B-Nb2O5 (C2/c), C on O's site, on the 8f site with 2 Nb neighbours at a mean 1.94 Å, in the growth that favours it most, with chemical potentials relative to the elements of 0 eV for C and -3.19 eV for O | r2SCAN with HSE06 band edges (remark: a lower state may be missing; not checked against measurements) | ΔEf(q = -2) with the Fermi energy at the VBM: 10.84 eV
gamma-InSe (R3m), interstitial Cu, in the growth that favours it most, with chemical potentials relative to the elements of 0 eV for Cu | r2SCAN+rVV10 with HSE06 band edges + a hydrogenic model with r2SCAN's band mass (remark: a lower state may be missing; not checked against measurements) | ΔEf(q = 0) with the Fermi energy at the VBM: 1.55 eV
tetragonal ordered Ge0.25Si0.75 (No. 115), germanium-site barium, ordered alloy, under the most favorable growth conditions for the defect, Δμ_Ba = -1.87 eV and Δμ_Ge = 0 eV relative to the elemental phases | r2SCAN with HSE06 band edges (remark: not converged with the cell's size; not checked against measurements) | ΔEf(q = 0) with the Fermi energy at the VBM: 5.23 eV | ΔEf(q = -1) with the Fermi energy at the VBM: 5.83 eV | ΔEf(q = -2) with the Fermi energy at the VBM: 6.79 eV | formation energy for EF in the middle of the band gap: 5.23 eV
tetragonal ZrO2 (zirconium oxide) (No. 137), zirconium-site palladium, using elemental reference phases for the atomic chemical potentials | HSE (remark: an unsure finite-size correction; a hybrid suits this metal reservoir poorly; not checked against measurements) | ΔEf(q = +6) with the Fermi energy at the VBM: 4.69 eV
WO3 (P21/c), In on W's site, in the growth that favours it most, with chemical potentials relative to the elements of -2.99 eV for In and -5.96 eV for W | r2SCAN with HSE06 band edges (remark: not checked against measurements) | ΔEf(q = +1) with the Fermi energy at the VBM: 3.65 eV | ΔEf(q = 0) with the Fermi energy at the VBM: 4.97 eV | ΔEf(q = -3) with the Fermi energy at the VBM: 8.98 eV | formation energy for EF in the middle of the band gap: 4.32 eV
sinoite (disilicon dinitride oxide), nitrogen-site sulfur, optimal growth conditions for doping, S at -1.14 eV and N at -2.3 eV on a chemical-potential scale where the pure elements are 0 | r2SCAN with HSE06 band edges (remark: not converged with the cell's size; an unsure finite-size correction; not checked against measurements) | ΔEf(q = -3) with the Fermi energy at the VBM: 19.93 eV | ΔEf(q = -4) with the Fermi energy at the VBM: 27.46 eV
Pb2ZrTiO6 (R3m), interstitial As, in the growth that favours it most, with chemical potentials relative to the elements of -0.07 eV for As | r2SCAN with HSE06 band edges (remark: a lower state may be missing; not checked against measurements) | ΔEf(q = +4) with the Fermi energy at the VBM: -4.00 eV | ΔEf(q = +3) with the Fermi energy at the VBM: -2.54 eV | ΔEf(q = +2) with the Fermi energy at the VBM: -0.20 eV | ΔEf(q = +1) with the Fermi energy at the VBM: 2.29 eV | ΔEf(q = 0) with the Fermi energy at the VBM: 5.30 eV | ΔEf(q = -1) with the Fermi energy at the VBM: 7.53 eV
In3AlAs4 (P-43m), Zn on Al's site, an ordered alloy, in the growth that favours it most, with chemical potentials relative to the elements of -0.2 eV for Zn and -1.01 eV for Al | r2SCAN+rVV10 with HSE06 band edges + a hydrogenic model with r2SCAN's band mass (remark: not checked against measurements) | ΔEf(q = 0) with the Fermi energy at the VBM: 0.64 eV
AlAs (aluminium arsenide), arsenic-site bismuth, Δμ_Bi = 0 eV, Δμ_As = 0 eV, relative to the elemental phases | r2SCAN with HSE06 band edges (remark: not checked against measurements) | ΔEf(q = 0) with the Fermi energy at the VBM: 1.79 eV | formation energy for EF in the middle of the band gap: 1.79 eV
zircon-type ZrSiO4, zirconium-site gallium, optimal growth conditions for doping, Ga at -3.57 eV and Zr at -9.29 eV on a chemical-potential scale where the pure elements are 0 | r2SCAN with HSE06 band edges (remark: an unsure finite-size correction; not checked against measurements) | ΔEf(q = -3) with the Fermi energy at the VBM: 16.91 eV
2H-molybdenum(IV) sulfide (No. 194), sulfur-site silicon, optimal growth conditions for doping, Si at -0.59 eV and S at -1.33 eV on a chemical-potential scale where the pure elements are 0 | r2SCAN+rVV10 with HSE06 band edges (remark: not converged with the cell's size; not checked against measurements) | ΔEf(q = 0) with the Fermi energy at the VBM: 2.93 eV
bixbyite dysprosium(III) oxide, oxygen-site sulfur, optimal growth conditions for doping, S at -0.59 eV and O at -2.25 eV on a chemical-potential scale where the pure elements are 0 | r2SCAN with HSE06 band edges (remark: the guest's 4f shell is frozen; not checked against measurements) | ΔEf(q = +2) with the Fermi energy at the VBM: -1.02 eV | ΔEf(q = 0) with the Fermi energy at the VBM: 2.35 eV | ΔEf(q = -1) with the Fermi energy at the VBM: 7.54 eV | formation energy for EF in the middle of the band gap: 2.35 eV
anatase titanium(IV) oxide, interstitial lithium, dopant-favourable growth limit, μ_Li − μ_Li(elemental) = -1.76 eV | r2SCAN with HSE06 band edges (remark: a lower state may be missing; not checked against measurements) | ΔEf(q = +1) with the Fermi energy at the VBM: -3.49 eV | formation energy for EF in the middle of the band gap: -1.67 eV
cubic Y2O3 (Ia-3), Ti on Y's site, on the 8a site with 6 O neighbours at a mean 2.28 Å, in the growth that favours it most, with chemical potentials relative to the elements of -0.66 eV for Ti and -2.23 eV for Y | r2SCAN with HSE06 band edges (remark: not checked against measurements) | ΔEf(q = +1) with the Fermi energy at the VBM: -3.11 eV | ΔEf(q = 0) with the Fermi energy at the VBM: 0.87 eV | ΔEf(q = -1) with the Fermi energy at the VBM: 6.13 eV | formation energy for EF in the middle of the band gap: -0.29 eV
zinc-blende Ge0.5Si0.5 (No. 216), germanium-site gallium, optimal growth conditions for doping, Ga at 0 eV and Ge at 0 eV on a chemical-potential scale where the pure elements are 0 | r2SCAN with HSE06 band edges + a hydrogenic model with r2SCAN's band mass (remark: not checked against measurements) | ΔEf(q = 0) with the Fermi energy at the VBM: 0.72 eV
rhombohedral yttrium oxide fluoride (No. 166), interstitial titanium, dopant-favourable growth limit, μ_Ti − μ_Ti(elemental) = 0 eV | r2SCAN with HSE06 band edges (remark: a lower state may be missing; not checked against measurements) | ΔEf(q = +2) with the Fermi energy at the VBM: -5.60 eV | ΔEf(q = +1) with the Fermi energy at the VBM: -0.70 eV | ΔEf(q = 0) with the Fermi energy at the VBM: 4.47 eV | formation energy for EF in the middle of the band gap: 1.04 eV